We ran r2SCAN+U+rVV10 shifted to the HSE06 gap on C2H10Cr2N2O7 (C2/c, no. 15) and found that its absorption threshold for vertical transitions at α = 1 μm⁻¹ is 4.29 eV, its calculated optical absorption onset relative to E_g is 0.05 eV, its absorption threshold for vertical transitions at α = 10 μm⁻¹ is 4.36 eV, its direct absorption coefficient at 589 nm is 0.00 per μm and its ideal solar cell efficiency η (thickness L = 0.5 μm, direct absorption) is 0.0 %.
When Ce1 Mo2 O9 Sb1 (C2/c, no. 15) is calculated with r2SCAN+U shifted to the HSE06 gap, the absorption threshold for vertical transitions at α = 1 μm⁻¹ is 2.86 eV, the calculated optical absorption onset relative to E_g is 0.11 eV, the absorption threshold for vertical transitions at α = 10 μm⁻¹ is 5.28 eV, the direct absorption coefficient at 589 nm is 0.00 per μm and the ideal solar cell efficiency η (thickness L = 0.5 μm, direct absorption) is 5.4 %.
We ran r2SCAN shifted to the HSE06 gap on O6 Pa1 Sr2 Tl3 (C2/m, no. 12) and found that its absorption threshold for vertical transitions at α = 1 μm⁻¹ is 2.95 eV, its calculated optical absorption onset relative to E_g is 0.08 eV, its absorption threshold for vertical transitions at α = 10 μm⁻¹ is 3.16 eV, its direct absorption coefficient at 589 nm is 0.00 per μm and its ideal solar cell efficiency η (thickness L = 0.5 μm, direct absorption) is 5.0 %.
When F1 Mo1 O4 Sm1 (P21/c, no. 14) is calculated with r2SCAN shifted to the HSE06 gap (remark: 4f levels left out), the absorption threshold for vertical transitions at α = 1 μm⁻¹ is 5.44 eV, the calculated optical absorption onset relative to E_g is 0.11 eV, the absorption threshold for vertical transitions at α = 10 μm⁻¹ is 5.50 eV, the direct absorption coefficient at 589 nm is 0.00 per μm and the ideal solar cell efficiency η (thickness L = 0.5 μm, direct absorption) is 0.0 %.
When SiO2 (Cc) is calculated with r2SCAN shifted to the HSE06 gap, the absorption threshold for vertical transitions at α = 1 μm⁻¹ is 9.20 eV, the calculated optical absorption onset relative to E_g is 1.70 eV, the absorption threshold for vertical transitions at α = 10 μm⁻¹ is 9.56 eV, the direct absorption coefficient at 589 nm is 0.00 per μm and the ideal solar cell efficiency η (thickness L = 0.5 μm, direct absorption) is 0.0 %.
When K3 Na1 O9 Re2 (P63/mmc, no. 194) is calculated with r2SCAN shifted to the HSE06 gap, the absorption threshold for vertical transitions at α = 1 μm⁻¹ is 3.95 eV, the calculated optical absorption onset relative to E_g is 0.51 eV, the absorption threshold for vertical transitions at α = 10 μm⁻¹ is 4.26 eV, the direct absorption coefficient at 589 nm is 0.00 per μm and the ideal solar cell efficiency η (thickness L = 0.5 μm, direct absorption) is 0.3 %.
When Cd1 H6 Li2 Ru1 (Cm, no. 8) is calculated with r2SCAN shifted to the HSE06 gap, the absorption threshold for vertical transitions at α = 1 μm⁻¹ is 4.35 eV, the calculated optical absorption onset relative to E_g is 0.56 eV, the absorption threshold for vertical transitions at α = 10 μm⁻¹ is 5.00 eV, the direct absorption coefficient at 589 nm is 0.00 per μm and the ideal solar cell efficiency η (thickness L = 0.5 μm, direct absorption) is 0.0 %.
When Ac1 O4 Rb1 Si1 (P21/m, no. 11) is calculated with r2SCAN shifted to the HSE06 gap, the absorption threshold for vertical transitions at α = 1 μm⁻¹ is 6.27 eV, the calculated optical absorption onset relative to E_g is 0.51 eV, the absorption threshold for vertical transitions at α = 10 μm⁻¹ is 7.23 eV, the direct absorption coefficient at 589 nm is 0.00 per μm and the ideal solar cell efficiency η (thickness L = 0.5 μm, direct absorption) is 0.0 %.
When B2 Ba1 Mg1 O5 (C2, no. 5) is calculated with r2SCAN shifted to the HSE06 gap, the absorption threshold for vertical transitions at α = 1 μm⁻¹ is 6.66 eV, the calculated optical absorption onset relative to E_g is 0.49 eV, the absorption threshold for vertical transitions at α = 10 μm⁻¹ is 8.03 eV, the direct absorption coefficient at 589 nm is 0.00 per μm and the ideal solar cell efficiency η (thickness L = 0.5 μm, direct absorption) is 0.0 %.
When inverse weberite MnGaF5·2H2O is calculated with r2SCAN+U shifted to the HSE06 gap, the absorption threshold for vertical transitions at α = 1 μm⁻¹ is 5.89 eV, the calculated optical absorption onset relative to E_g is 0.88 eV, the absorption threshold for vertical transitions at α = 10 μm⁻¹ is 8.67 eV, the direct absorption coefficient at 589 nm is 0.00 per μm and the ideal solar cell efficiency η (thickness L = 0.5 μm, direct absorption) is 0.0 %.
When Ac1 Al3 O7 Sr1 (Cmm2, no. 35) is calculated with r2SCAN shifted to the HSE06 gap, the absorption threshold for vertical transitions at α = 1 μm⁻¹ is 6.06 eV, the calculated optical absorption onset relative to E_g is 0.28 eV, the absorption threshold for vertical transitions at α = 10 μm⁻¹ is 7.05 eV, the direct absorption coefficient at 589 nm is 0.00 per μm and the ideal solar cell efficiency η (thickness L = 0.5 μm, direct absorption) is 0.0 %.
We ran r2SCAN shifted to the HSE06 gap on Cs3 O12 S3 Yb1 (Cc, no. 9) and found that its absorption threshold for vertical transitions at α = 1 μm⁻¹ is 4.45 eV, its calculated optical absorption onset relative to E_g is 0.05 eV, its absorption threshold for vertical transitions at α = 10 μm⁻¹ is 4.71 eV, its direct absorption coefficient at 589 nm is 0.00 per μm and its ideal solar cell efficiency η (thickness L = 0.5 μm, direct absorption) is 0.0 %.
We ran r2SCAN+U shifted to the HSE06 gap on Li2VO(SO4)2 (I4cm) and found that its absorption threshold for vertical transitions at α = 1 μm⁻¹ is 4.76 eV, its calculated optical absorption onset relative to E_g is 0.05 eV, its absorption threshold for vertical transitions at α = 10 μm⁻¹ is 6.40 eV, its direct absorption coefficient at 589 nm is 0.00 per μm and its ideal solar cell efficiency η (thickness L = 0.5 μm, direct absorption) is 0.0 %.
We ran r2SCAN shifted to the HSE06 gap with spin–orbit coupling on Cl1 K1 Pb1 S1 (R3m, no. 160) and found that its absorption threshold for vertical transitions at α = 1 μm⁻¹ is 2.78 eV, its calculated optical absorption onset relative to E_g is 0.11 eV, its absorption threshold for vertical transitions at α = 10 μm⁻¹ is 3.24 eV, its direct absorption coefficient at 589 nm is 0.00 per μm and its ideal solar cell efficiency η (thickness L = 0.5 μm, direct absorption) is 6.8 %.
We ran r2SCAN+U shifted to the HSE06 gap on Cu2 F9 Ni1 (C2, no. 5) and found that its absorption threshold for vertical transitions at α = 1 μm⁻¹ is 3.32 eV, its calculated optical absorption onset relative to E_g is 0.10 eV, its absorption threshold for vertical transitions at α = 10 μm⁻¹ is 3.52 eV, its direct absorption coefficient at 589 nm is 0.00 per μm and its ideal solar cell efficiency η (thickness L = 0.5 μm, direct absorption) is 2.1 %.
We ran r2SCAN+U shifted to the HSE06 gap on Li7 Mn5 O12 (P-1, no. 2) and found that its absorption threshold for vertical transitions at α = 1 μm⁻¹ is 2.91 eV, its calculated optical absorption onset relative to E_g is 0.06 eV, its absorption threshold for vertical transitions at α = 10 μm⁻¹ is 4.36 eV, its direct absorption coefficient at 589 nm is 0.00 per μm and its ideal solar cell efficiency η (thickness L = 0.5 μm, direct absorption) is 5.3 %.